First-principles data

Compound & Case & Functional & Remark & Result \\
\hline
electron-attachment-induced fragmentation of gaseous Si(NCO) into NCO⁻ and a neutral silicon atom & - & ωB97M-V//ωB97X-D3(BJ) & not checked against measurements & thermochemical threshold at 0 K 1.23 eV \\
V_O in low-density a-InGaZnO$_{4}$ (5.53 g/cm³) & Fermi level at the conduction band minimum, against ½O2 & r2SCAN meta-GGA & a learned potential made the glass; not checked against measurements & standard deviation of the formation energy over sites, charge state +2 0.60 eV \\
reaction Al(acac)(CH3)* → Al(acac)* + CH3* on Ru(0001) & acac: acetylacetonate & optB88-vdW//rev-vdW-DF2 & the same calculation in rev-vdW-DF2 missed its lab check & transition-state energy relative to the adsorbed reactant 0.89 eV \\
Si_Ta substitutional defect in amorphous Ta$_{50}$Si$_{20}$N$_{30}$ & mean over sites & RPBE on r2SCAN geometries & not checked against measurements; a learned potential made the glass & energy of substitution with Si and Ta chemical potentials taken from the bulk elements 1.43 eV \\